DFT results

| crystal | space group | system | method | remark | formation energy for E<sub>F</sub> in the middle of the band gap [eV] |
|---|---|---|---|---|---|
| tetragonal F<sub>2</sub>Zn | - | copper interstitial defect, in the growth that favours it most | r²SCAN with HSE06 band edges | - | 1.63 |
| B3 BeTe | - | fluorine incorporated on the tellurium sublattice, in the growth that favours it most | r²SCAN with HSE06 band edges | - | 2.92 |
| BaO<sub>3</sub>Ti | C222<sub>1</sub>, #20 | oxygen self-interstitial, in the growth that favours it most | r²SCAN with HSE06 band edges | further charges may be stable | 2.69 |
| InGeTe3 | P-31m | I on Te's site, in the growth that favours it most | r²SCAN+rVV10 with HSE06 band edges | - | 0.76 |
| ZnP2S6 | C2/c | Zn vacancy, in the growth that favours it most | r²SCAN with HSE06 band edges | further charges may be stable | 0.42 |
| PKU-5 (Al4B6O15) | - | O vacancy, site 9b at 0.07 0.68 0.26, in the growth that favours it most | r²SCAN with HSE06 band edges | further charges may be stable | 2.56 |
| HfS<sub>2</sub> | R-3m, #166 | hafnium vacancy, in the growth that favours it most | r²SCAN+rVV10 with HSE06 band edges | further charges may be stable | 3.36 |
| MgO<sub>5</sub>Sn<sub>2</sub> | Cmcm, #63 | chlorine incorporated on the oxygen sublattice, site 8f at 0 0.05 0.12, in the growth that favours it most | r²SCAN with HSE06 band edges | further charges may be stable | 0.40 |